Calculated properties

Fe6Sn3Si2Ge (Immm, no. 71)
functional: AM05
atomic volume: 12.7 A^3/atom

Cs2PoBr2Cl4 (I4/mmm, no. 139)
functional: HISS
calculated bandgap: 3.93 eV